{"formula": "Mg30FeSnO32", "sg": "P4/mmm", "xc": "r²SCAN+U", "free path beyond which half of the heat is carried at 300 K by the Boltzmann equation in r2SCAN+U [nm]": 65.2, "share of the heat-carrying phonons' scattering that is by four-phonon collisions at 300 K by the Boltzmann equation in r2SCAN+U [%]": 4.6}
{"formula": "MgV2O5", "sg": "Cmcm", "xc": "r²SCAN+U", "free path beyond which half of the heat is carried at 300 K by the Boltzmann equation in r2SCAN+U [nm]": 29.3, "share of the heat-carrying phonons' scattering that is by four-phonon collisions at 300 K by the Boltzmann equation in r2SCAN+U [%]": 20.0}
{"formula": "Cu5O2(AsO4)2", "sg": "P-1", "xc": "r²SCAN+U", "free path beyond which half of the heat is carried at 300 K by the Boltzmann equation in r2SCAN+U [nm]": 23.6, "share of the heat-carrying phonons' scattering that is by four-phonon collisions at 300 K by the Boltzmann equation in r2SCAN+U [%]": 21.8, "share of the lattice thermal conductivity in r2SCAN+U at 300 K that is left in grains of 50 nm [%]": 68.6}
{"formula": "trirutile V2WO6", "xc": "r²SCAN+U", "free path beyond which half of the heat is carried at 300 K by the Boltzmann equation in r2SCAN+U [nm]": 32.8, "share of the heat-carrying phonons' scattering that is by four-phonon collisions at 300 K by the Boltzmann equation in r2SCAN+U [%]": 4.9, "rise in the lattice thermal conductivity in r2SCAN+U at 300 K with one isotope of each element [%]": 0.53}
{"formula": "BaFe(PO4)F2", "sg": "P21/c", "xc": "r²SCAN+U", "free path beyond which half of the heat is carried at 300 K by the Boltzmann equation in r2SCAN+U [nm]": 13.1, "share of the heat-carrying phonons' scattering that is by four-phonon collisions at 300 K by the Boltzmann equation in r2SCAN+U [%]": 11.2}
{"formula": "rocksalt MnO", "xc": "r²SCAN+U", "free path beyond which half of the heat is carried at 300 K by the Boltzmann equation in r2SCAN+U [nm]": 60.2, "share of the heat-carrying phonons' scattering that is by four-phonon collisions at 300 K by the Boltzmann equation in r2SCAN+U [%]": 18.0}
{"formula": "CuNiMnO4", "sg": "Imma", "xc": "r²SCAN+U", "free path beyond which half of the heat is carried at 300 K by the Boltzmann equation in r2SCAN+U [nm]": 27.4, "share of the heat-carrying phonons' scattering that is by four-phonon collisions at 300 K by the Boltzmann equation in r2SCAN+U [%]": 9.8}
{"formula": "LiNi3AlO5", "sg": "C2/m", "xc": "r²SCAN+U", "free path beyond which half of the heat is carried at 300 K by the Boltzmann equation in r2SCAN+U [nm]": 51.5, "share of the heat-carrying phonons' scattering that is by four-phonon collisions in r2SCAN+U at 300 K [%]": 9.93}
{"formula": "Ni18MnO20", "sg": "I4/mmm", "xc": "r²SCAN+U", "free path beyond which half of the heat is carried at 300 K by the Boltzmann equation in r2SCAN+U [nm]": 175.0, "share of the heat-carrying phonons' scattering that is by four-phonon collisions at 300 K by the Boltzmann equation in r2SCAN+U [%]": 4.0}
{"formula": "BaMn2O(PO4)2", "sg": "C2", "xc": "r²SCAN+U", "free path beyond which half of the heat is carried at 300 K by the Boltzmann equation in r2SCAN+U [nm]": 14.4, "share of the heat-carrying phonons' scattering that is by four-phonon collisions at 300 K by the Boltzmann equation in r2SCAN+U [%]": 13.8, "share of the lattice thermal conductivity in r2SCAN+U at 300 K that is left in grains of 50 nm [%]": 72.2}
{"formula": "NbV3O8", "sg": "Cm", "xc": "r²SCAN+U", "free path beyond which half of the heat is carried at 300 K by the Boltzmann equation in r2SCAN+U [nm]": 36.4, "share of the heat-carrying phonons' scattering that is by four-phonon collisions at 300 K by the Boltzmann equation in r2SCAN+U [%]": 6.7}
{"formula": "MgV4O9", "sg": "P4/n", "xc": "r²SCAN+U", "free path beyond which half of the heat is carried at 300 K by the Boltzmann equation in r2SCAN+U [nm]": 1.5, "share of the heat-carrying phonons' scattering that is by four-phonon collisions at 300 K by the Boltzmann equation in r2SCAN+U [%]": 19.3}
{"formula": "NaGdCu6O8", "sg": "Pm-3", "xc": "r²SCAN+U", "free path beyond which half of the heat is carried at 300 K by the Boltzmann equation in r2SCAN+U [nm]": 45.2, "share of the heat-carrying phonons' scattering that is by four-phonon collisions at 300 K by the Boltzmann equation in r2SCAN+U [%]": 4.4}
{"formula": "Ni2SiO4", "sg": "Pnma", "xc": "r²SCAN+U", "free path beyond which half of the heat is carried at 300 K by the Boltzmann equation in r2SCAN+U [nm]": 59.8, "share of the heat-carrying phonons' scattering that is by four-phonon collisions at 300 K by the Boltzmann equation in r2SCAN+U [%]": 3.2}
{"formula": "CuTi2O5", "sg": "C2/c", "xc": "r²SCAN+U", "free path beyond which half of the heat is carried at 300 K by the Boltzmann equation in r2SCAN+U [nm]": 17.8, "share of the heat-carrying phonons' scattering that is by four-phonon collisions at 300 K by the Boltzmann equation in r2SCAN+U [%]": 7.6}
{"formula": "orthorhombic YMnO3", "sg": "Pnma", "xc": "r²SCAN+U", "free path beyond which half of the heat is carried at 300 K by the Boltzmann equation in r2SCAN+U [nm]": 26.7, "share of the heat-carrying phonons' scattering that is by four-phonon collisions at 300 K by the Boltzmann equation in r2SCAN+U [%]": 5.3, "share of the lattice thermal conductivity in r2SCAN+U at 300 K that is left in grains of 50 nm [%]": 64.8}